Simulation summary

GGA-PBEsol run on RbLiMgF4 (P4/mmm), pressurized to 2 GPa finished: CBM effective mass = 0.56 m_0